Simulation summary

According to DD-PBE0 on HSE06 geometries, Mg on Ga's site next to P on N's site in wurtzite GaN (space group P63mc) (charge 0, spin 1/2, about C3v symmetry, nucleus: Ga with 3 N at 1.92 to 1.95 Å and 1 P at 2.23 Å, 2.23 Å from the atom with the most spin, mean of 3 alike) (remark: the isotropic part lacks core polarization) has an A_iso(⁶⁹Ga) of -41.3 MHz and a dipolar hyperfine coupling T(⁶⁹Ga) (A∥ = A_iso + 2T) of 3.48 MHz.